When a rutile-type GeO2(110) slab with 2.8 HF per nm² adsorbed on its originally bare surface (surface unit cell of 1.07 nm²) is calculated with r2SCAN+rVV10 (remark: from a provisional projection; sensitive to the slab's thickness), the mean H-O ICOHP for added H bonded to 1 O is -9.10 eV and the ICOBI-derived mean bond order of H–O bonds formed by added H having 1 O in the first coordination shell is 0.75.